compound & symmetry & theory & result \\
\hline
C9H13CuIN9S3 & P-1 & r2SCAN+rVV10 & C24 -1.4 GPa; C25 0.4 GPa; C26 2.8 GPa; C34 2.7 GPa; C35 -0.2 GPa; C36 1.7 GPa \\
KTe3O6F & R-3 & DFT (r2SCAN) & avg. Bader vol. (K) 20.3 Å^3; avg. Bader vol. (Te) 17.8 Å^3; avg. Bader vol. (O) 15.8 Å^3; avg. Bader vol. (F) 13.6 Å^3 \\
PbCdOCl2 & P2_1/c & DFT (r2SCAN) & electron effective mass in a direction tilted 2 degrees from the c axis 0.58 mₑ; me* at 2° from the (100) plane normal 0.84 mₑ; electron effective mass along [010] 1.4 mₑ \\
V2MoRh3 & P4/mmm & DFT (r2SCAN) & V 3d electron count per atom (filled states) 3.8; mean energy of the filled vanadium 3d states measured from the Fermi level -1.94 eV; Mo 4d electron count per atom (filled states) 5.2; mean energy of the filled molybdenum 4d states measured from the Fermi level -2.79 eV; Rh 4d electron count per atom (filled states) 8.2; mean energy of the filled rhodium 4d states measured from the Fermi level -3.24 eV \\
SrCaGe & P-62m & hybrid DFT (HSE06) & calculated minimum direct energy gap 0.21 eV; calculated band gap with SOC 0.20 eV; calculated Eg^dir (with SOC) 0.20 eV \\
C13H19BO3 & P-1 & r2SCAN+rVV10 & E(VB) − E(VB−1) 0.00 eV \\
La3Ag9Au2 & Immm & DFT (r2SCAN) & calculated band gap with SOC 0.00 eV \\
KBaHg4 & Imm2 & DFT (r2SCAN) & R at λ = 450 nm 45 %; R at λ = 550 nm 45 %; R at λ = 633 nm 47 %; R at λ = 650 nm 47 % \\